## ThCs2I4Br2 in C2/m, no. 12
r2SCAN results
mean electronic relative permittivity: 3.264
long-wavelength refractive index (mean over directions): 1.807

## InCd2NaSe3S in Cm, no. 8
PBEsol results
remark: doubtful
mean electronic relative permittivity: 6.339
long-wavelength refractive index (mean over directions): 2.518

## Sr2Sn4Te5S in C2/m
r2SCAN results
remark: doubtful: the cells may differ in a second way, such as a distortion that only some of them made, so their differences needn't come from the stated change
mean electronic relative permittivity: 19.25

## ordered PbSe0.75S0.25 in Cm, no. 8, using the Sn4Se3S cell parameters
PBEsol results
remark: doubtful
mean electronic relative permittivity: 10.91
long-wavelength refractive index (mean over directions): 3.304

## Cs2SnBrI3 in Immm
r2SCAN+D3(BJ)-ATM results
remark: doubtful
mean electronic relative permittivity: 5.012
long-wavelength refractive index (mean over directions): 2.239

## B3AlP3Sb in Cm, no. 8
HLE16 results
remark: doubtful
mean electronic relative permittivity: 9.024
long-wavelength refractive index (mean over directions): 3.004

## SnIn2Te4S in P1, no. 1
r2SCAN results
remark: doubtful: it relaxed to a cell whose proportions differ from the given one's by over 8%
mean electronic relative permittivity: 7.591
long-wavelength refractive index (mean over directions): 2.755

## K2HSeI in P2_1/m, no. 11
r2SCAN results
mean electronic relative permittivity: 2.829
long-wavelength refractive index (mean over directions): 1.682

## ordered Ba0.25Ca0.75O in Pm-3m, no. 221
AM05 results
mean electronic relative permittivity: 3.977
long-wavelength refractive index (mean over directions): 1.994
birefringence (extraordinary less ordinary index): 0.000

## CaO3 in Aea2, no. 41, biaxial ε∥ = +1.5%, (001) plane
AK13 results
mean electronic relative permittivity: 2.722
long-wavelength refractive index (mean over directions): 1.650

## PbSnCaTe3 in Imm2, no. 44
LDA results
remark: doubtful
mean electronic relative permittivity: 19.00
long-wavelength refractive index (mean over directions): 4.359

## WMoNaK3O8 in P3m1, no. 156
PBEsol results
mean electronic relative permittivity: 2.737
long-wavelength refractive index (mean over directions): 1.654
birefringence (extraordinary less ordinary index): 0.033

## Au2KCs3AsP in Pm, no. 6
r2SCAN results
remark: doubtful
mean electronic relative permittivity: 6.274
long-wavelength refractive index (mean over directions): 2.505

## Zn3LiTlO4 in Cm, no. 8, using the TlLiCd3O4 cell parameters
r2SCAN results
remark: doubtful: a control may not isolate what it is meant to, or may not be quite as described
mean electronic relative permittivity: 4.705

## GaInZn4O7 in P6_3/mmc, no. 194, (11-20) biaxial strain, ε∥ = -3.6%, ε⊥ = 0
PBEsol results
remark: doubtful
mean electronic relative permittivity: 4.567
long-wavelength refractive index (mean over directions): 2.137

## Rb2TeCl4I2 in I4/mmm, no. 139, at 4.5 GPa
AM05 results
mean electronic relative permittivity: 5.002
long-wavelength refractive index (mean over directions): 2.237
birefringence (extraordinary less ordinary index): 0.388

## MgSnO2 in I4mm
PBEsol results
mean electronic relative permittivity: 4.336
long-wavelength refractive index (mean over directions): 2.082
birefringence (extraordinary less ordinary index): 0.001

## TaInTlKSe4 in I222, no. 23
PBEsol results
mean electronic relative permittivity: 7.568
long-wavelength refractive index (mean over directions): 2.751

## K2NaTa3O9 in P-3m1
r2SCAN results
mean electronic relative permittivity: 4.828
long-wavelength refractive index (mean over directions): 2.197
birefringence (extraordinary less ordinary index): -0.003

## In2TlKF4 in Pm, no. 6
PBEsol results
remark: doubtful
mean electronic relative permittivity: 6.290
long-wavelength refractive index (mean over directions): 2.508

## InRbBr3 in Imm2, no. 44
r2SCAN results
mean electronic relative permittivity: 2.878
long-wavelength refractive index (mean over directions): 1.696

## Ti2HfZn3N6 in C2/m, no. 12
PBEsol results
remark: doubtful
mean electronic relative permittivity: 12.33
long-wavelength refractive index (mean over directions): 3.511

## SrPbAlNbO6 in F-43m
PBEsol results
mean electronic relative permittivity: 5.749
long-wavelength refractive index (mean over directions): 2.398
birefringence (extraordinary less ordinary index): 0.000

## MgCsRbBr2Cl2 in I4mm, no. 107
PBEsol results
mean electronic relative permittivity: 2.922
long-wavelength refractive index (mean over directions): 1.709
birefringence (extraordinary less ordinary index): -0.003

## BaInO6I in P312
LDA results
mean electronic relative permittivity: 3.425
long-wavelength refractive index (mean over directions): 1.851
birefringence (extraordinary less ordinary index): -0.125

## BaNiF6 in R-3m, +2% uniaxial strain along [1-100], other dimensions held
PBEsol results
mean electronic relative permittivity: 3.120
long-wavelength refractive index (mean over directions): 1.766

## BaNaAs in F-43m, no. 216
r2SCAN results
mean electronic relative permittivity: 6.021
long-wavelength refractive index (mean over directions): 2.454
birefringence (extraordinary less ordinary index): 0.000

## Zn6CdSe7 in R3m, no. 160
PBEsol results
remark: doubtful
mean electronic relative permittivity: 7.590
long-wavelength refractive index (mean over directions): 2.755

## SrMgCdAs2O8 in R3
AK13 results
mean electronic relative permittivity: 3.045
long-wavelength refractive index (mean over directions): 1.745
birefringence (extraordinary less ordinary index): -0.024

## Ba3BrCl5 in Amm2, no. 38
r2SCAN+D3(BJ)-ATM results
mean electronic relative permittivity: 3.152
long-wavelength refractive index (mean over directions): 1.775

## BeO in F-43m
r2SCAN results
mean electronic relative permittivity: 2.956
long-wavelength refractive index (mean over directions): 1.719
birefringence (extraordinary less ordinary index): 0.000
lab value: BeO (P63mc): electronic permittivity = 2.95 (square of refractive index); BeO (bromellite, P63mc): size of the birefringence = 0.015 (at 589 nm); BeO (hexagonal, P63mc): refractive index = 1.719 (293 K)

## Sr3Y4O9 in R3
r2SCAN results
mean electronic relative permittivity: 3.641
long-wavelength refractive index (mean over directions): 1.908
birefringence (extraordinary less ordinary index): 0.015